Calculated properties

YAuTe$_{2}$ (space group R$\bar{3}$m) | GW (G₀W₀@PBEsol) | theoretical minimum direct energy gap 2.117 eV
Mg3BN3 (space group P4/mmm), at 5 GPa | HSE06 | theoretical minimum direct energy gap 1.574 eV